r²SCAN gives Sr2CaIrS6 (space group P2_1/c) a DOS near EF (about ±0.4 eV) of 0.627 states/eV per atom.
GGA-PBEsol predicts that Ti3FeS6 (space group R-3) has a DOS near EF (about ±0.2 eV) of 0.496 states/eV per atom.
HSE gives Sr6AsP2At3 (space group C2/m) (C2/m order with 67% unlike pairs) an atomic volume of 36.5 Å³ per atom.
EAM (force field) gives WCuAl (space group Imma) a Voigt–Reuss–Hill shear modulus of 59.33 GPa, an isotropic Young's modulus in the Voigt–Reuss–Hill (VRH) scheme of 159.6 GPa, a Poisson's ratio (Voigt–Reuss–Hill average) of 0.345, a vL (polycrystal) of 4.907 km s⁻¹, a shear sound speed (polycrystalline) of 2.389 km s⁻¹ and a Debye temperature from elastic constants of 326.9 K.
r2SCAN+rVV10 gives TiRu2Al5 (space group Pmmm) a formation energy of -0.47 eV atom⁻¹.
r²SCAN gives ramsdellite TiO2 (space group Pnma) (-1% biaxial strain in the (100) plane) a strain energy per atom of 1.818 meV atom⁻¹ and an avg. in-plane stress (+ = tension) of -2.590 GPa.
r2SCAN+D3(BJ) gives Zr2SnSe6 (space group P-31m) a D_calc of 5.477 g/cm^3, an average nearest-neighbor distance of 2.701 Å, a cell length a of 6.596 Å, a unit cell dimension c of 6.235 Å and a mean distance between the zirconium site and the 6 closest atoms of 2.699 Å.
Stillinger-Weber (force field) gives Cd2Zn3S2Te3 (space group R3m) a Voigt–Reuss–Hill shear modulus of 27.77 GPa, an isotropic Young's modulus in the Voigt–Reuss–Hill (VRH) scheme of 72.80 GPa, a C11 of 106.6 GPa, a C12 of 48.12 GPa, a C13 of 40.94 GPa and a C33 of 104.3 GPa.
PET-OMat-S (machine-learned potential) gives NiAgAl4 (space group P3m1) an atomic volume of 15.3 Å³ per atom.
LDA gives CrPt4Zn (space group P4/mmm) (remark: not the ground state) a DOS near EF (about ±0.2 eV) of 0.738 states/eV per atom, a spin polarisation of the electronic states near the Fermi level of 2.82 % and a largest on-site spin moment of 0.119 μ_B.
GGA-PBEsol gives TiIr2 (space group I41/amd) an atomic volume of 14.3 Å³ per atom.
rSCAN predicts that LiNi2As2 (space group I4/mmm) has a DOS near EF (about ±0.2 eV) of 0.542 states/eV per atom.
CHGNet 0.3.0 (machine-learned potential) predicts that HfScIr2 (space group P4_2/mmc) (uniaxially strained by +3.6% along [100]) has a strain energy per atom of 0.886 meV atom⁻¹ and a uniaxial stress (tension positive) of 0.548 GPa.
LDA predicts that Ta2TiWCo8 (space group P-4m2) (2 GPa) has a DOS near EF (about ±0.4 eV) of 1.572 states/eV per atom, a spin polarisation of the electronic states near the Fermi level of -7.02 % and a largest on-site spin moment of 0.269 μ_B.
EAM (force field) predicts that Pd3Co3Ni (space group I4mm) has a Voigt–Reuss–Hill shear modulus of 57.10 GPa, an isotropic Young's modulus in the Voigt–Reuss–Hill (VRH) scheme of 154.7 GPa, a Poisson's ratio (Voigt–Reuss–Hill average) of 0.354, a vL (polycrystal) of 4.970 km s⁻¹, a shear sound speed (polycrystalline) of 2.360 km s⁻¹ and a Debye temperature from elastic constants of 337.6 K.
r2SCAN+D3(BJ) gives Ge2SSe3 (space group Cm) a directionally averaged hole effective mass (harmonic mean) of 1.574 m_e.
HSE predicts that Ni5In2 (space group Cccm) (+3% biaxial strain in the (001) plane, other dimensions held) has a computed bandgap of 0.00 eV.
r²SCAN predicts that Sn5S2SeTe2 (space group R-3m) (4 GPa) has a computed bandgap of 0.00 eV.
MACE-MPA-0 (machine-learned potential) predicts that AgCu5 (space group P-3m1) has a formation energy of 0.08 eV atom⁻¹.
HSE predicts that SrMgYTaO6 (space group F-43m) (remark: doubtful: two programs disagree under PBEsol) has an electron effective mass of 1.06 m_e.
r²SCAN predicts that AlBAs2 (space group R3m) has a D_calc of 4.276 g/cm^3, an average nearest-neighbor distance of 2.198 Å, a cell length a of 3.695 Å, a unit cell dimension c of 36.97 Å and a mean distance between the aluminum site and the 4 closest atoms of 2.375 Å.
r²SCAN predicts that Li2PbMnCl6 (space group P-1) (parallel magnetic moments) has an atomic volume of 24.1 Å³ per atom.
HSE06+D3 gives carbon dioxide-III a computed bandgap of 8.33 eV.
HSE12s gives Ca2Al2Te5 (space group P-3m1) a computed bandgap of 1.07 eV.
HSE gives Y3Ga3In2N8 (space group P2/m) a computed bandgap of 2.24 eV.
PET-OMat-S (machine-learned potential) predicts that Hf2FeIn (space group P4/mmm) has a lowest optical phonon frequency at Γ (imaginary shown as negative) of 58.13 cm^-1.
r²SCAN predicts that Sb3As5O14 (space group P-1) (remark: doubtful: it includes the strain energy of another functional's geometry) has a formation energy of -1.30 eV atom⁻¹.
PET-OMAD-S (machine-learned potential) gives Sc3Ni2Ag (space group P4/mmm) (+2.4% isotropic strain within the (100) plane) a strain energy per atom of 8.376 meV atom⁻¹ and an avg. in-plane stress (+ = tension) of 3.376 GPa.
r2SCAN0 gives FeS6F2 (space group P-1) (FM state) a net magnetic moment μ of 0.44 μB per atom.
PET-OMat-S (machine-learned potential) predicts that Ir3Se2Te4 (space group C2/m) (uniaxially strained by +1.5% along [100]) has a strain energy per atom of 2.027 meV atom⁻¹ and a uniaxial stress (tension positive) of 1.899 GPa.
PBEsol+SOC gives Mn2Pd4InSn (space group R-3m) (FM state) a net magnetic moment μ of 1.04 μB per atom.
PET-OMat-S (machine-learned potential) gives Cs3RbOI2 (space group Immm) (+2% isotropic strain within the (001) plane) a strain energy per atom of 2.340 meV atom⁻¹ and an avg. in-plane stress (+ = tension) of 0.381 GPa.